formula  space group  case  method  remark  formation energy [eV]
BaSc2Se4O12  P-1, no. 2  neutral native Sc interstitial, 38-atom cell, from the pure elements  r²SCAN  -  -2.8
CsMgAgSe2  C2/m, no. 12  neutral Ag-site vacancy, 30-atom cell, from the pure elements  r²SCAN  -  1.4
IrCo14Ni  P4/mmm, no. 123  neutral Co-site vacancy (site 1 of 5), 32-atom cell, from the pure elements  r²SCAN  -  1.9
ordered Cd0.4Zn0.6S0.2Se0.8  R3m, no. 160  neutral Zn-site vacancy (site 1 of 3), 30-atom cell, from the pure elements  HSE06  doubtful: it includes the strain energy of another functional's geometry  4.4
HfZr5NbN7  R3m, no. 160  neutral N-site vacancy (site 3 of 7), 42-atom cell, from the pure elements  r²SCAN  -  2.3
In8N3Sb5  Cm, no. 8  neutral In-site vacancy (site 1 of 8), 48-atom cell, from the pure elements  r²SCAN  -  0.9
In3GaAl3P7  Cm, no. 8  neutral In on the Al site (site 2 of 3), 42-atom cell, from the pure elements  SevenNet-0 (machine-learned potential)  -  0.8
ordered Cd0.8Zn0.2Te  I-4m2, no. 119  neutral Cd-site vacancy (site 2 of 2), 30-atom cell, from the pure elements  r²SCAN  -  3.0
Pd8Ga2Ge  Immm, no. 71  neutral O at an interstitial site, 33-atom cell, from the pure elements  PBEsol  -  -0.3
GeSiC3  Cm, no. 8  neutral Si on the Ge site (4-fold site), 30-atom cell, from the pure elements  HSE06  doubtful: it includes the strain energy of another functional's geometry  -0.9
PdRhSe3  R-3  neutral He interstitial, 30-atom cell, from the pure elements  SOGGA11  doubtful: it includes the strain energy of another functional's geometry  1.2
ThP2S6  P42/m, no. 84  neutral S-site vacancy (2-fold site), 36-atom cell, from the pure elements  MACE-MPA-0 (machine-learned potential)  -  1.2
Ca2Au4Ga3Sn  P-4m2  neutral Ca vacancy, 30-atom cell, from the pure elements  r2SCAN+SOC  -  3.3
Ba2Zn4Ga3Ge  C222, no. 21  neutral Ga on the Zn site (site 1 of 3), 30-atom cell, from the pure elements  HSE06  doubtful: it includes the strain energy of another functional's geometry  -0.5
In3Se2S  P3m1, no. 156  neutral In-site vacancy (site 1 of 6), 36-atom cell, from the pure elements  PBEsol+D3(BJ)  doubtful: it includes the strain energy of another functional's geometry  3.1
CdZn5O6  P31m  neutral Cd-on-Zn antisite (site 2 of 2), 36-atom cell, from the pure elements  vdW-DF-cx  doubtful: it includes the strain energy of another functional's geometry  1.0
cadmium diarsenide  Pna21, no. 33  neutral As-site vacancy (site 2 of 2), 24-atom cell, Cd-rich  r²SCAN  -  1.9
NaLi2BiBr6  R3, no. 146  neutral Br-site vacancy (site 2 of 2), 40-atom cell, from the pure elements  r²SCAN  -  2.7
Sc4PdGa3  Pmm2, no. 25  neutral C at an interstitial site, 32-atom cell, from the pure elements  PET-MAD-S 1.6 (machine-learned potential)  -  -0.1
BaRu2BP  I4mm  neutral B interstitial, 25-atom cell, from the pure elements  PBEsol  -  1.8
ordered HfPdCuIn0.5Ga0.5  P-4m2, no. 115  neutral Hf-site vacancy (14-fold site), 32-atom cell, from the pure elements  r²SCAN  -  1.5
Ga8P3As4Sb  Pm  neutral Ga vacancy (site 3 of 8), 32-atom cell, from the pure elements  PBEsol+D3(BJ)  doubtful: it includes the strain energy of another functional's geometry  2.8
TaNb2CN2  P3m1, no. 156  neutral Nb on the Ta site (site 2 of 2), 48-atom cell, from the pure elements  HSE06  doubtful: it includes the strain energy of another functional's geometry  -0.1
Ir2NiCu2Al3  Cmm2  neutral N interstitial, 32-atom cell, from the pure elements  r²SCAN  -  1.4
La3NiAl5  P31m  neutral Ni-on-Al antisite (9-fold site), 27-atom cell, from the pure elements  HSE06  doubtful: it includes the strain energy of another functional's geometry  0.2
tin sesquiselenide  R-3m, no. 166  neutral native Sn interstitial, 35-atom cell, Sn-rich  rVV10  -  0.8
ordered Cd0.125Zn0.875S0.75Te0.25  Cm, no. 8  neutral S-site vacancy (site 4 of 4), 32-atom cell, from the pure elements  HSE06  doubtful: it includes the strain energy of another functional's geometry  3.9
Mg3MnN3  P3, no. 143  neutral Mn on the Mg site, 42-atom cell, from the pure elements  HSE06  doubtful: it includes the strain energy of another functional's geometry  0.9
Y6SiAs2Se3  C2/m  neutral Se-on-As antisite, 36-atom cell, from the pure elements  r2SCAN+SOC  doubtful: it includes the strain energy of another functional's geometry  -0.4
InScN2  Pmc21  neutral Sc vacancy, 32-atom cell, from the pure elements  PET-OMat-S (machine-learned potential)  -  9.9
Zr4InGe  P4/mcc  neutral In-on-Zr antisite, 24-atom cell, from the pure elements  r²SCAN  -  0.9
VW4O12  I4/mmm, no. 139  neutral vanadium on the W site, 34-atom cell, from the pure elements  r²SCAN  doubtful  -1.3